a fit to the RPA's screening (on r²SCAN's bands) predicts that NaInTe2 (I-42d) has an inverse range of the dielectric screening of 1.06 Å⁻¹.

r²SCAN+rVV10 gives AgMgF3 (R-3) a magnetic moment per atom of 0.00 μB/atom.

HSE06 gives CaBiO2Br (P21/m) a mean atomic volume of 21.2 Å^3/atom.

HSE06 predicts that RbZnScTe3 (Cmcm) has a calculated Eg of 1.72 eV.